First-principles data

YNiAuSi2 in I-4m2 by DFT (r2SCAN) => unscreened plasma energy of free electrons 5.06 eV, least unscreened plasma energy over polarisations 4.57 eV, lowest plasmon 16.04 eV, sunlight absorbed by an opaque piece 46 %, daylight through a 10 nm film 34 %, width of hyperbolic range 0.00 eV
δ2-MoN by DFT (r2SCAN) => wavelength (dip in reflectance) 540 nm, reflectance (dip in reflectance) 50 %
Sr$_2$YScSe$_4$ in P2/m, #10 by r²SCAN+rVV10 => electrons per atom (filled shells, Y 4d) 2.1, electrons per atom (filled shells, Sc 3d) 1.9, band centre from the Fermi level (filled shells, Sc 3d) -2.96 eV, electrons per atom (filled shells, Se 4p) 5.0, band centre from the Fermi level (filled shells, Se 4p) -4.67 eV
YPtZn$_3$ in P2$_1$/m, #11 by DFT (r2SCAN) => field gradient Vzz (Y) 7.85 ×10²¹ V/m², field gradient's asymmetry (Y) 0.04
Mg$_2$TaNi$_3$Bi$_3$ in Cc, #9 by DFT (r2SCAN) => mean electron effective mass 0.73 m_e
AgAu$_5$Zn$_8$ in I-4, #82 by DFT (r2SCAN) => mean Bader basin volume (Ag) 20.4 Å³, mean Bader basin volume (Au) 21.5 Å³, mean Bader basin volume (Zn) 12.6 Å³
CsMn2O4 in Pmmn by r²SCAN+U shifted to the HSE06 gap => calculated onset above band gap 0.46 eV, onset of direct absorption at 10 per μm 4.07 eV, direct absorption at 589 nm 0.00 per μm, efficiency of an ideal solar cell 0.5 μm thick by direct absorption 5.8 %
Cs$_2$Na$_2$NpTe$_4$ in C2/m, #12 by r²SCAN+rVV10 => sizes of spin moments (with spin-orbit coupling, Np) 3.16 μB
KPO$_3$NH$_3$ in P2$_1$/c, #14 by hybrid DFT (HSE06) => calculated band gap 6.52 eV
RbCaRuCl$_6$ in P312, #149 by r²SCAN+rVV10 => calculated least direct gap 0.69 eV
LiLa4Mn3O12 in P-1 by r²SCAN+U => net magnetic moment 0.50 μB/atom
CsBaRhO$_3$ in C2/m, #12 by hybrid DFT (HSE06) => calculated band gap 1.93 eV
Pt$_3$CuBe$_2$ in P4/mmm, #123 by DFT (r2SCAN) => calculated band gap with spin-orbit coupling 0.00 eV
Ni5CuGe2 in Pbam by DFT (r2SCAN) => width of hyperbolic range 0.00 eV, mean interband ε2 from 800 to 2500 nm 48
monoclinic Ag$_2$CO$_3$ by DFT (r2SCAN) => hole mass (at 4° from [101]) 0.81 m_e, hole mass (along b) 0.84 m_e, hole mass (at 26° from a) 36 m_e
Cu$_7$Au$_4$Ge in P-1, #2 by DFT (r2SCAN) => electrons per atom (filled shells, Cu 3d) 9.8, band centre from the Fermi level (filled shells, Cu 3d) -2.83 eV, electrons per atom (filled shells, Au 5d) 9.7, band centre from the Fermi level (filled shells, Au 5d) -4.72 eV, electrons per atom (filled shells, Ge 4s) 1.6, band centre from the Fermi level (filled shells, Ge 4s) -8.97 eV